With r2SCAN, we obtain for Fe13Si3 in Pm-3m (transition: Curie) an energy of the disordered local moment (DLM) state above the ordered state of 231 meV per spin, a fraction of the local moment magnitude retained in the spin-disordered state of 92 % and a pressure change on spin disordering of -0.9 GPa.